DFT results

Crystal	Symmetry	Functional	Mean distance from the Y site to its 4 nearest neighbours [Å]
InYAl2N4	Cm	GGA-PBEsol	2.179
monoclinic Sc2Y3B3N8	Pm	GGA-PBEsol	2.222
monoclinic Y3Al5N8	Cm	GGA-PBEsol	2.201
monoclinic YGa2AlN4	Cm	GGA-PBE	2.184
monoclinic ordered Y2Al0.5Ga0.5N3	Cm	r²SCAN	2.268
monoclinic YSc2Al3N6	Cm	GGA-PBEsol	2.192